DFT results

At the PBE+D3(BJ) level, triclinic TiBrCl3 (P1) shows an energy of mixing from TiCl4 and TiBr4 in the C2/c structure of 2.479 meV/atom.